Simulation summary

With r2SCAN, we obtain for Cu4AuZn4 (I4/mmm) a NN Cu–Cu separation of 2.54 angstrom, a NN Zn–Zn separation of 2.55 angstrom and a minimum Au–Zn interatomic distance of 2.68 angstrom.
Calculations on C7H14Cl2N6OS2 (P-1) with r2SCAN+rVV10 yield a minimum H–O interatomic distance of 0.98 angstrom, a minimum H–N interatomic distance of 1.01 angstrom, a minimum C–H interatomic distance of 1.08 angstrom, a minimum C–N interatomic distance of 1.31 angstrom, a minimum C–S interatomic distance of 1.76 angstrom and a minimum H–Cl interatomic distance of 2.08 angstrom.
Calculations on K$_4$AmO$_4$ (C2/m) with r2SCAN yield a minimum Am–O interatomic distance of 2.18 angstrom and a minimum K–O interatomic distance of 2.56 angstrom.
With r2SCAN, we obtain for Na$_7$NbP$_4$ (Pmn2$_1$) a minimum Nb–P interatomic distance of 2.39 angstrom and a minimum Na–P interatomic distance of 2.79 angstrom.
With r2SCAN+rVV10, we obtain for KAgScBr6 (C2) a minimum Sc–Br interatomic distance of 2.56 angstrom, a minimum Ag–Br interatomic distance of 2.61 angstrom and a minimum K–Br interatomic distance of 3.22 angstrom.
Calculations on CsNa$_5$Te$_3$ (Cmcm) with r2SCAN+rVV10 yield a minimum Na–Te interatomic distance of 3.04 angstrom, a NN Na–Na separation of 3.17 angstrom and a minimum Cs–Te interatomic distance of 3.94 angstrom.
Calculations on Eu$_5$In$_2$Sb$_6$ (Pbam) with r2SCAN+rVV10 yield a minimum In–Sb interatomic distance of 2.83 angstrom and a minimum Eu–Sb interatomic distance of 3.22 angstrom.
Calculations on Sr$_2$Au$_2$BiSb (P$\bar{6}$m2) with r2SCAN+rVV10 yield a minimum Au–Bi interatomic distance of 2.75 angstrom, a minimum Au–Sb interatomic distance of 2.75 angstrom and a minimum Sr–Sb interatomic distance of 3.48 angstrom.
Calculations on CaNiAl6 (P4/mmm) with r2SCAN yield a minimum Ni–Al interatomic distance of 2.47 angstrom, a NN Al–Al separation of 2.53 angstrom and a minimum Ca–Al interatomic distance of 3.19 angstrom.
Calculations on Rb2BaPu2O7 (I4/mmm) with r2SCAN yield a minimum Pu–O interatomic distance of 1.96 angstrom, a minimum Rb–O interatomic distance of 2.85 angstrom and a minimum Ba–O interatomic distance of 2.94 angstrom.
With r2SCAN, we obtain for YSc2Ga (P4/mmm) a minimum Sc–Ga interatomic distance of 2.91 angstrom and a NN Y–Y separation of 3.34 angstrom.
Calculations on La3CeCu2O8 (P4mm) with r2SCAN+U yield a minimum Cu–O interatomic distance of 1.99 angstrom, a minimum Ce–O interatomic distance of 2.32 angstrom and a minimum La–O interatomic distance of 2.36 angstrom.